Simulation summary

## O vacancy complexed with NH near the m-HfO$_2$(001)/a-SiO$_2$ heterointerface, 6.2 angstroms inside the SiO$_2$ (amorphous) from interface 1
r2SCAN results
remark: one site in one model; this method missed its lab check
N-H bond length, charge state 0: 1.011 Å
harmonic N-H stretch frequency at charge 0: 3562 1/cm
anharmonic nitrogen-hydrogen stretching wavenumber, charge 0: 3421 1/cm
harmonic ω(N-D) at charge state 0: 2603 1/cm
anharmonic N-D stretch wavenumber at charge state 0: 2527 1/cm

## Mg on Ga's site with added H near the interface of pseudomorphic Al0.25Ga0.75N on GaN(0001), 3.7 Å deep in GaN, interface 1, Ga-face (0001) GaN/Al$_{0.25}$Ga$_{0.75}$N
r2SCAN results
remark: one site in one model; this method missed its lab check
N-H bond length, charge state 0: 1.024 Å
harmonic N-H stretch frequency at charge 0: 3333 1/cm
anharmonic nitrogen-hydrogen stretching wavenumber, charge 0: 3164 1/cm
harmonic ω(N-D) at charge state 0: 2436 1/cm
anharmonic N-D stretch wavenumber at charge state 0: 2345 1/cm